Simulation summary

crystal, case, method, remark, result
isolated neutral P–Tc atom pair, "pair energy minus the sum of the isolated-atom energies, lowest state found", scalar-relativistic r²SCAN, not checked against measurements; r2SCAN's free Tc atom has a configuration that isn't the lowest in CCSD(T), pair interaction energy at an interatomic distance of 0.9 Å 166.9 eV; pair interaction energy at an interatomic distance of 1 Å 103.1 eV; pair interaction energy at an interatomic distance of 1.1 Å 63.26 eV; pair interaction energy at an interatomic distance of 1.2 Å 39.00 eV; pair interaction energy at an interatomic distance of 1.3 Å 23.50 eV; pair interaction energy at an interatomic distance of 1.4 Å 13.22 eV
isolated neutral As–Sn atom pair, "pair energy minus the sum of the isolated-atom energies, lowest state found", scalar-relativistic PBE0, not checked against measurements, pair interaction energy at an interatomic distance of 0.7 Å 799.5 eV; pair interaction energy at an interatomic distance of 0.8 Å 489.7 eV; pair interaction energy at an interatomic distance of 0.9 Å 298.5 eV; pair interaction energy at an interatomic distance of 1 Å 183.5 eV; pair interaction energy at an interatomic distance of 1.1 Å 115.1 eV; pair interaction energy at an interatomic distance of 1.2 Å 73.45 eV
isolated neutral Kr–Rb atom pair, "pair energy minus the sum of the isolated-atom energies, lowest state found", scalar-relativistic ωB97M-V, not checked against measurements, pair interaction energy at an interatomic distance of 3.5 Å 0.072 eV; pair interaction energy at an interatomic distance of 3.75 Å 0.042 eV
isolated neutral Ni–Y atom pair, "pair energy minus the sum of the isolated-atom energies, lowest state found", scalar-relativistic ωB97M-V, not checked against measurements, pair interaction energy at an interatomic distance of 2 Å -1.348 eV